Computed values

Cu3Co3FeCr (P-4m2, No. 115) was studied in PBEsol, where its volume equals 10.8 A^3/atom.
ZnMnTe2 (Cm, No. 8) (biaxial ε_∥ = -0.75%, (010) plane) was studied in PBE, where its net magnetic moment μ equals 0.00 μB per atom.
Ni3Co3Mg2C2 (Pmmm, No. 47) was studied in PET-OMat-S (machine-learned potential), where its lowest q = 0 optical phonon frequency ν_opt (minus sign if imaginary) equals 90.74 cm⁻¹.
When unstrained FeBiO3 (R3c) is measured, the density is 8.38 g/cm³ (bulk). When unstrained FeBiO3 (rhombohedral perovskite, R3c) is measured, a = 5.581, c = 13.876 Å (298 K). Within PBE, rhombohedral FeBiO3 (biaxial ε_∥ = +2%, (0001) plane) is found to have an a of 5.733 Å, a lattice constant c of 13.84 Å, a ρ of 7.914 g/cm³, a nearest-neighbor distance averaged over all atoms of 2.033 Å, a shortest bond length from Bi to its first coordination sphere of 2.296 Å and a distance from Bi to its farthest first-shell neighbor of 2.547 Å.
Within r2SCAN, Ta2WSi6 (C222) is found to have a formation energy per atom of -0.37 eV/atom.
A two-dimensional (2D) nanosheet of ScSbSeTe2 was studied in TPSS (remark: doubtful), where its ionization potential equals 5.12 eV.
Within PBE, IrHfSi2 (Pmma, No. 51) is found to have a formation energy per atom of -0.54 eV/atom.
Within PBE, GaIn4PAs4 (I4mm, No. 107) (under uniaxial strain of -1.5% in the [100] direction) is found to have a lattice constant c of 28.27 Å, a ρ of 6.378 g/cm³, a nearest-neighbor distance averaged over all atoms of 2.740 Å, a shortest bond length from P to its first coordination sphere of 2.532 Å, a distance from P to its farthest first-shell neighbor of 2.869 Å and an average transverse strain of 0.541 %.